[DFT (r2SCAN)] polar orthorhombic HfO2 (Pca21, No. 29), N(O), O site with Hf coordination number 3 and average bond distance 2.10 Å, supercell moment 0 μB for charge +1, 1 μB for charge 0 (remark: a lower electronic state was found; the carrier changes its orbital on the way; one vibration describes it poorly; such barriers missed their lab check, and real ones can be far lower): classical barrier for hole capture at charge state 0 (configuration-coordinate diagram) = 0.29 eV
[hybrid DFT (HSE06)] vacant O site near the interface of amorphous Al2O3 on bixbyite-phase In2O3(001), 1.1 Å into the amorphous Al2O3 from interface 2, at a site bonded to 3 Al + 1 In, Fermi level at the VBM of bixbyite In2O3, against O2 molecules (remark: one site in one model; a charge may be bound only by the small cell; not checked against measurements): formation energy of the +1 charge state = 1.98 eV
[DFT-PBEsol] Cu (Fm-3m, No. 225), ordered alloy with Ge on 1 of 16 Cu sites, Cu15Ge (neutral, Im-3m), loaded in tension along [110] with the transverse and shear stresses relaxed: true stress at 1% tensile strain = 1.40 GPa, true stress at 2.5% tensile strain = 3.00 GPa, true stress at 5% tensile strain = 4.61 GPa, true stress at 6.2% tensile strain = 4.96 GPa, true stress at 7.1% tensile strain = 5.02 GPa, true stress at 7.5% tensile strain = 5.04 GPa
[LAK on r²SCAN geometries] amorphous indium-zinc oxide (5:1 In:Zn), O atom (bonded to 3 In; 1.64 Å from the defect) at interstitial H (charge -1; as a hydroxyl; nearest metals In at 2.6 Å, In at 2.8 Å, In at 2.8 Å, In at 2.8 Å and In at 2.8 Å) (remark: such values missed their lab check; a learned potential made the glass; it may ionize in a larger cell; metals trap two of the electrons, and in HSE06 such forms are almost never as stable as charge +1; includes a lasting rearrangement of the glass): ¹⁷O quadrupolar coupling constant C_Q = 3.17 MHz
[DFT-PBEsol] O diffusion along the coincidence interface of Ir(111) with N-terminated TiN(111), matched at 16:13 surface cells, rotated by 13.9°, TiN strained by 0.8% and 0.8% (remark: the same calculation in r2SCAN missed its lab check; an idealized interface; metastable, as the host can rebuild around the defect; some host atoms leave their sites in the lowest form): activation energy for diffusion along [-101] (including any defect formation energy) = 1.93 eV, activation energy for diffusion along [1-21] (including any defect formation energy) = 1.93 eV, minimum activation energy over directions, referenced to bulk diffusion = -0.72 eV, Ea,gb(min) − Ea,bulk + ΔE_seg = -3.48 eV
[DFT (r2SCAN)] a-InGaZnO (In:Ga:Zn = 4:2:3), O atom (bonded to 1 In, 1 Ga and 1 Zn; 3.34 Å from the defect) at an O vacancy (charge +2; the missing O was bonded to 2 In, 1 Ga and 1 Zn; nearest metals In at 2.1 Å, Zn at 2.3 Å, Ga at 2.5 Å, In at 2.7 Å and In at 3.4 Å) (remark: such values missed their lab check; a learned potential made the glass; the sign means little, as η is near 1): ¹⁷O quadrupolar coupling constant C_Q = -5.26 MHz, asymmetry parameter of the nuclear quadrupole interaction = 0.98
[PBEsol on HSE06 geometries] rutile SnO2, Mo(Sn), charge +1, spin 1/2, about D2h symmetry, nucleus: O with 3 Sn at 2.06 Å, 3.61 Å from the atom with the most spin, mean of 4 alike: ¹⁷O hyperfine coupling (Axx + Ayy + Azz)/3 = 0.01 MHz, anisotropic ¹⁷O hyperfine coupling constant b (A∥ = a + 2b) = 0.17 MHz, quadrupolar coupling constant χ of oxygen-17 = 6.59 MHz, local spin population from Voronoi analysis = 0.001 electrons
[r²SCAN+rVV10] Si0.5Ge0.5(100)-(2×1), with one H on each dimer atom, etch step (*Ge)(*Si)(*SiH)GeH + H2O2(g) → (*Si)(*SiH)GeH(OH) + *Ge(OH) (H2O2 breaking the Ge-Ge back bond), at the Ge that starts bonded to H at 1.54, Si at 2.40, Si at 2.46 and Ge at 2.44 Å, whose 2.44 Å bond breaks, 1.22 nm² cell (remark: one random arrangement of the alloy): shorter newly formed Ge-O bond length in the product = 1.81 Å, interatomic distance of the longer newly formed Ge-O bond in the product = 1.84 Å
[HSE06 on r²SCAN geometries] amorphous gallium-zinc oxide (1:5 Ga:Zn), O atom (neighbours Zn at 1.80 Å (which has 3 O), Ga at 1.91 Å (4 O), Zn at 2.08 Å (4 O); 2.21 Å from the defect) at an O vacancy (charge +2; the missing O was bonded to 1 Ga and 3 Zn; nearest metals Ga at 2.0 Å, Zn at 2.1 Å, Zn at 2.6 Å, Zn at 2.7 Å and Ga at 3.2 Å) (remark: such values missed their lab check; a learned potential made the glass): ¹⁷O quadrupolar coupling constant C_Q = 4.79 MHz, asymmetry parameter of the nuclear quadrupole interaction = 0.66
[HSE06 on r²SCAN+rVV10 geometries] Be-Ge codoped zincblende GaN with 12.5% and 12.5% of the cations replaced, respectively, zero stress, one Ga36Be6Ge6N48 special quasirandom structure (SQS) (remark: not checked against measurements): energy relative to the wurtzite phase = -10.6 meV per formula unit
[r²SCAN+rVV10] clean (0001) surface of ruthenium, band of the rock of CH3 bonded to C (mixed with the skeletal bend at C bonded to two C and O; the higher in wavenumber of 2 such; 8 modes per cell) at the reacting site after the step Cu(acac)2 → Cu(acac)* + acac*, slab model with a cell area of 1.0 nm² (remark: such values missed their lab check in r2SCAN+rVV10; the product may have lower forms): mean harmonic wavenumber weighted by IR intensity = 984 1/cm, harmonic freq. (deuterated, H → D) = 840 1/cm
[RPBE] Al3Nb (I4/mmm, No. 139), N(i)-Va(Nb) associate, Strukturbericht D0_22 (remark: not checked against measurements): formation energy above that of the most favorable N site, at the Al-rich extreme where the formation energy of a native defect falls to zero = 0.00 eV, formation energy above that of the most favorable N site, at the Nb-rich extreme where the formation energy of a native defect falls to zero = 1.66 eV, formation energy above that of the most favorable N site, for chemical potentials at the middle of their allowed range = 0.23 eV
[r²SCAN+rVV10] Ti_5/TiO2(110) (rutile, clean surface), lowest-energy structure found, unreacted with the surface (remark: this method missed its lab check; rests on an intact structure that is metastable against reacting with the surface; depends on the slab's thickness): formation energy per metal atom (reference: bulk metal) = 0.01 eV, mean adsorption energy per atom relative to free atoms (positive = exothermic) = 4.86 eV, binding energy relative to separate adsorbed clusters of 3 and 2 atoms (positive if bound) = -0.38 eV
[DD-PBE0 on HSE06 geometries] monoclinic ZrO2 (P21/c), W on Zr's site, charge -1, spin 3/2, about C1 symmetry, nucleus: W with 6 O at 2.03 to 2.23 Å, part of the defect and with the most spin (remark: transition-metal guests' couplings missed their lab check; the orbital term is left out, and may be large; the isotropic part lacks core polarization): ¹⁸³W anisotropic HFCC (A∥ − A_iso)/2 = 1.68 MHz
[HSE06 on r²SCAN geometries] underdense amorphous InGaZnO4 of density 4.75 g/cm³, O atom (bonded to 1 In, 1 Ga and 2 Zn; 3.11 Å from the defect) at an O vacancy (charge +2; the missing O was bonded to 1 In, 1 Ga and 2 Zn; nearest metals Zn at 1.9 Å, Ga at 2.2 Å, In at 2.6 Å, Zn at 2.7 Å and Zn at 3.0 Å) (remark: such values missed their lab check; a learned potential made the glass; includes a lasting rearrangement of the glass): ¹⁷O quadrupolar coupling constant C_Q = 4.02 MHz
[DD-r²SCAN] monoclinic Ga2O3, Li(Ga)-Va(O) associate, 4 O around the Ga site (mean 1.84 Å) and 3 Ga around the O site (mean 1.91 Å), M = 1 μ_B for charge +1, 0 μ_B for charge 0 (remark: the host also self-traps holes; from an extrapolated curve; such barriers missed their lab check, and real ones can be far lower): classical barrier for hole capture at charge state 0 (configuration-coordinate diagram) = 0.05 eV
[HSE06 on r²SCAN geometries] amorphous gallium-zinc oxide (1:2 Ga:Zn), Zn atom (bonded to 3 O and 2 H; to 4 O without the defect; 1.70 Å from the defect) at an O vacancy holding two H (charge 0; as two H on metals; the missing O was bonded to 2 Ga and 1 Zn; nearest metals Zn at 1.7 Å, Ga at 2.3 Å, Ga at 2.3 Å, Zn at 3.4 Å and Ga at 3.4 Å) (remark: such values missed their lab check; a learned potential made the glass): ⁶⁷Zn quadrupole coupling constant (C_Q) = 12.3 MHz
[DFT (r2SCAN)] amorphous indium-gallium oxide (1:5 In:Ga), O atom (bonded to 3 Ga; 2.88 Å from the defect) at interstitial H (charge -1; as H on metal; nearest metals Ga at 1.7 Å, In at 1.8 Å, Ga at 2.3 Å, In at 2.8 Å and Ga at 3.6 Å) (remark: not checked against measurements; a learned potential made the glass; usually not the lowest form at this charge; without the cell's charged background, about 0.2 eV higher per unit of positive charge; with the core hole its sign may differ): O 1s binding energy shift without final-state effects, relative to the O average in the defect-free film = 0.33 eV, defect-induced initial-state shift in the O 1s binding energy of the same atom = 0.06 eV
[ωB97M-V/SMD//B3LYP-D4] cleavage of the Ga–Sb bond by HF in water for the GaCl2(H2O)-SbH2 cluster model of GaSb, 3 extra explicit H2O, [etchant] = 1 M, incoming ligand coordinates to the metal first (remark: this method missed its lab check; includes the metal's uptake of water; the metal may hold too few waters): ΔE_elec (separated reactants → Int2, bond intact, new metal-bound group other than H2O) = -19.6 kJ/mol
[PBE0-D3(BJ)/SMD//B3LYP-D4] aqueous-phase scission of the Si-O linkage by HF2⁻ in the Si(CH3)(OH)2-OSiH3 cluster representing an organosilicate low-κ dielectric, extra explicit waters: 4, etchant: 1 M, mechanism: associative, path: alternative to the lowest found (remark: this method missed its lab check): Gibbs free energy of activation ΔG‡ at 25 °C for the greatest climb from the reactants or any previously reached minimum = 59.8 kJ/mol
[r²SCAN+rVV10] wurtzite-phase Al0.67Sc0.33N(0001) layer between two platinum (111) contacts held at the same potential, 8 cation planes thick, ordered alloy with zigzag chains of the rarer cation, fcc Pt strained to fit the film, abrupt single-domain model, polarized from bottom to top, with one added N atom in the layer of cation plane 6 from the bottom, one per 55 Å², neutral cell, planes counted from the interface that the polarization points away from (remark: not checked against measurements): polar cation–anion off-centring along the film normal in cation layer 7 = 0.49 Å, polar cation–anion off-centring along the film normal in cation layer 8 = 0.53 Å
[DFT (r2SCAN)] orthorhombic Hf0.5Zr0.5O2 film between (001)-oriented tungsten electrodes, with 6.0 extra oxygen atoms per square nanometer, W atom (bonded to 1 O at 1.95 Å, 1 N at 2.08 Å and 6 W at 2.72 to 3.32 Å; bonded to the added N; in the electrode's outer plane that the polarization points away from) at N on O's site (1.3 Å outside the electrode's outer plane that the polarization points away from) in a stack (remark: one small model of the interface; the stack has a lower, rebuilt form): W Bader charge (ground state) = 0.91 e
[PBEsol ΔSCF on r²SCAN+rVV10 geometries] bare Si(100), with buckled dimers (p(2×2)), N atom (bonded to 2 C and Hf; one of 2 alike) of intact adsorbed Hf(NEtMe)4, coverage 0.42 per nm² (remark: its lab check passed, but had no case like this): N 1s BE (vs. E_vac of the adsorbate-free surface, one-point calibration to experiment) = 403.14 eV
[PBEsol with a finer k-mesh on r²SCAN+rVV10 geometries] a shorted capacitor of polar (Pca21) Hf0.5Zr0.5O2 (111) between Rh(111) electrodes, 6 cation planes thick, ordered alloy, fcc Rh strained to fit the film, abrupt single-domain model, polarization counted from cubic fluorite, with 1/2 F added for each outermost cation at its top interface, polarized away from the top interface (remark: the same calculation in HSE06 missed its lab check): Schottky barrier for electrons ΦBn (P away from the contact) = 1.85 eV, Φn (P pointing toward the interface) = 1.92 eV, p-type Schottky barrier with polarisation pointing away from the interface = 2.20 eV, hole Schottky barrier height with polarization pointing toward the interface = 2.12 eV
[TASK] O vacancy with added H and F near the a-SiO2/a-InGaZnO4 interface, in the amorphous InGaZnO4, 1.2 Å away from interface 2 (remark: one site in one model; shallow levels aren't counted): stable defect charge at EF − EV = 0, with EV that of a-InGaZnO4 = 2 e, q(EF = E_CBM), a-InGaZnO4 = 0.00 e
[PBE0-D3(BJ)//ωB97X-D3(BJ)] the product complex of the gas-phase ligand exchange InCl3 + BBr3 → InBrCl2 + BBr2Cl, singlet (remark: not checked against measurements): enthalpy minus the summed enthalpies of the isolated reactants, all at 298 K = -61.3 kJ/mol
[rev-vdW-DF2 on r²SCAN+rVV10 geometries] vitreous MgSiO3, reaction Si-O + HBr → Si-Br + H-O of one molecule with one Si-O bond, at one 1.64 Å bond of the attacked SiO4 unit, selected for low transition-state energy, the leaving O bound to 2 Si and 1 Mg at 124° and 130° from the bond (remark: the same calculation in r2SCAN+rVV10 missed its lab check on reaction energies; a learned potential made the glass; other bonds change too; the search is unsure in glasses with a metal): reaction energy relative to the gas-phase molecule and the pristine glass (negative = exothermic) = 1.86 eV
[HSE06 on r²SCAN geometries] amorphous indium-gallium oxide (1:1 In:Ga), Ga atom (bonded to 4 O at 1.80 to 1.88 Å), melt-quench model no. 5, without defects (remark: such values missed their lab check; a learned potential made the glass): ⁷¹Ga C_Q = 13.4 MHz
[hybrid DFT (HSE06)] ordered Hf0.5Zr0.5O2 (Pc, No. 7), W(Hf), polar orthorhombic phase, Hf and Zr in alternate (001) planes, charge -1, spin 3/2, about C1 symmetry, nucleus: O with 1 Hf at 2.03 Å and 2 Zr at 2.03 to 2.14 Å, 2.8 Å from the atom with the most spin: ¹⁷O A-tensor eigenvalue of smallest magnitude = -8.96 MHz, intermediate-magnitude principal value of the ¹⁷O hyperfine tensor = -9.02 MHz, ¹⁷O principal hyperfine coupling constant (largest in magnitude) = -12.0 MHz, core contribution to the ¹⁷O Fermi contact term = 0.46 MHz
[rev-vdW-DF2] dissociation of adsorbed cyclo[CH(O)CH2CH2CHCHCH2CH2CH] into cyclo[CCH(O)CH2CH2CHCHCH2CH2]* and H* on Rh(100) (remark: this method missed its lab check): activation barrier relative to the adsorbed reactant = 0.07 eV
[B3LYP-D4/C-PCM with no outer waters] aqueous [Ru(C2H3O2)3(H2O)3], octahedral, doublet, ligand bound by 3 carboxyl O; ligand, in any protonation state: acetate: highest harmonic vibrational frequency = 3759 1/cm
[hybrid DFT (HSE06)] H_i near the a-ZrO2/a-Al2O3 interface, host a-Al2O3, depth from interface 2: 0.3 Å, bonded neighbors: 1 O at q = +1, 2 Zr at q = -1, Fermi level: VBM of a-ZrO2, reservoir: H2 molecules (remark: one site in one model; the H stays a proton, with its electrons on the stack's own atoms; not checked against measurements): formation energy of the 0 charge state = 1.75 eV